Fe4PtNi3 in P4/mmm, point defect Mn(Ni) (site 1 of 3), 1 in every 12 substituted; PBEsol (remark: doubtful); density of states within about 0.4 eV of the Fermi energy 0.880 states/eV per atom; degree of spin polarisation around E_F -17.85 %; M_tot per cell 46.22 μB; max. atomic spin moment m_s 2.677 μB